DFT results

Calculations on Ca<sub>2</sub>Rh<sub>3</sub>Au (space group R-3m, no. 166) with r2SCAN yield a nearest neighbours (Rh–Rh) of 2.68 Å, a nearest neighbours (Rh–Au) of 2.70 Å and a nearest neighbours (Ca–Rh) of 3.13 Å.